- cubic BN: DFT-PBE (remark: doubtful: it includes the strain energy of another functional's geometry) energy of formation -1.4 eV/atom; vs expt.: formation enthalpy -266.1 kJ/mol (cubic (c-BN), 298 K)
- Fe2P-type Pd2Ge: DFT-r2SCAN energy of formation -0.5 eV/atom
- In2Al8P5Sb5 in Cm: rSCAN (remark: doubtful: it includes the strain energy of another functional's geometry) energy of formation -0.4 eV/atom
- SnSi2CGe2 in Imm2: PET-MAD-S 1.6 (machine-learned potential) energy of formation 0.3 eV/atom